Computed values

formula  symmetry  method  index of refraction at 589 nm along a principal axis tilted 28° from a  principal index of refraction at λ = 589 nm with vibration direction 19° from c  RI at 589 nm (vibration direction 33° from b)
triclinic C22H16N6O10Zn  P-1, triclinic  r2SCAN+rVV10 shifted to the HSE06 gap  1.50  2.01  2.11